Simulation summary

Crystal  Space group  Case  Method  Calculated band gap [eV]
Sb10Te3  #166  under biaxial strain of -1.5% in the (0001) plane  LAK  0.00